DFT results

Calculations on AuScBrI3 (space group P1) with r2SCAN+rVV10 yield an enthalpy of formation of -1.18 eV per atom. Calculations on Al3Co4 (space group I4/mmm) with r2SCAN yield an enthalpy of formation of -0.27 eV per atom. With r2SCAN+D3(BJ)+SOC, we obtain for Zn2Si2P3As (space group C2) (remark: doubtful: it includes the strain energy of another functional's geometry) an enthalpy of formation of -0.36 eV per atom. With RPA@PBEsol, we obtain for RhCo2Fe (space group Pmm2) (remark: not the ground state; doubtful: it includes the strain energy of another functional's geometry) an enthalpy of formation of 0.02 eV per atom. Calculations on AgNb (space group P4/nmm) with HSE06 (remark: doubtful: it includes the strain energy of another functional's geometry) yield an enthalpy of formation of 0.27 eV per atom. Calculations on Ga4Se3S2 (space group C2/m) with LAK (remark: doubtful: it includes the strain energy of another functional's geometry) yield an enthalpy of formation of -0.45 eV per atom. Calculations on SnIrSe4 (space group P2/m) with MACE-MPA-0 (machine-learned potential) (remark: doubtful: it includes the strain energy of another functional's geometry) yield an enthalpy of formation of -0.32 eV per atom. With r2SCAN, we obtain for Pb2SSe (space group R-3m) an enthalpy of formation of -0.68 eV per atom. With r2SCAN, we obtain for stishovite (silicon(IV) oxide) an enthalpy of formation of -2.88 eV per atom. Measurements on it find a formation enthalpy of -874.4 kJ/mol, or -3.0207 eV/atom (stishovite, 298 K). With PET-OMat-S (machine-learned potential), we obtain for TiMoS2Te2 (space group P3m1) (remark: doubtful: it includes the strain energy of another functional's geometry) an enthalpy of formation of -0.70 eV per atom. Calculations on monostrontium ruthenate (space group P63mc) with PBEsol yield an enthalpy of formation of -1.83 eV per atom. With HSE06, we obtain for ZnIr4Ca2Si3 (space group P-4m2) an enthalpy of formation of -0.88 eV per atom.